Computed values

formula  symmetry  theory  remark  energy of formation [eV/atom]
Ru₂WTi  P4/mmm, tetragonal  DFT-PBEsol  -  -0.26
ordered CdSi₀.₅Ge₀.₅As₂  I4̄, tetragonal  DFT-PBEsol  -  -0.07
Sb₂GaP₂As  P3m1, trigonal  DFT-PBE  -  0.09
MoCoSr₄O₈  Cmmm, orthorhombic  PBE+U  -  -2.68
TeSi₃O₈  C2, monoclinic  DFT-r2SCAN  doubtful: it includes the strain energy of another functional's geometry  -2.41
Sc5GaN6  C2/m  DFT-PBE  doubtful: it includes the strain energy of another functional's geometry  -1.64
In₂Ni₂O₅  Cmc2₁, orthorhombic  PBE+U  -  -1.50
AlGa2P3  Cc  PET-OMAD-S (machine-learned potential)  -  -0.46
Co₈Mn₂LaHo  Immm, orthorhombic  DFT-PBE  -  -0.04
SnCd₂Se₂Te  P3m1, trigonal  DFT-r2SCAN  doubtful: it includes the strain energy of another functional's geometry  -0.48
CrAgTe₂  P3̄m1, trigonal  DFT-PBEsol  -  -0.05
PtTiS₄  C2/m, monoclinic  PBE+D3(BJ)  -  -0.84